Calculations on amorphous Ni₅₀Ta₅₀ with one Ni atom replaced by Pt (mean over sites) with r2SCAN (remark: this method missed its lab check; a learned potential made the glass; only 2 sites gave a value; sites were chosen for an easy hop of the host's atom) yield a vacancy-assisted diffusion activation energy measured from the Ni self-diffusion value (difference of migration barriers, less the binding to the vacancy) of -0.03 eV.